Simulation summary

- Na2PbSnCl6 [R3]: HSE06 calculated direct band gap 4.259 eV, hole eff. mass (directional harmonic avg.) 1.150 m_0
- Zr2Ti4CuAgN2 [I4/mmm]: PET-MAD-S 1.6 (machine-learned potential) Hill shear modulus 56.32 GPa, Young's modulus (Voigt–Reuss–Hill average) 150.4 GPa, frequency of the highest optical mode at Γ in the computed cell 684.7 cm^-1, Poisson's ratio (Hill) 0.335, isotropic aggregate V_P 5.970 km s⁻¹, aggregate shear-wave velocity V_S 2.971 km s⁻¹